DFT results

## BN in the cubic F-43m structure with 6.25% of the B atoms replaced by Sn (5.3×10²¹ cm⁻³), periodic array of neutral dopants, at the undoped r2SCAN lattice, no spin-orbit coupling
HSE06 on r²SCAN geometries results
remark: not checked against measurements
no. of mobile electrons per dopant atom: 1
calculated energy gap of the pure host crystal: 5.787 eV

## quartz (silicon(IV) oxide) (P3$_{2}$21), fluorine–magnesium complex (F$_\text{O}$–Mg$_\text{Si}$), net spin 1 μB at charge 0 and 0 μB at charge -1
HSE06 hybrid DFT results
remark: other motions may carry the capture; the carrier changes its orbital on the way; such barriers missed their lab check, and real ones can be far lower
Marcus hole-capture barrier, q = -1: 0.09 eV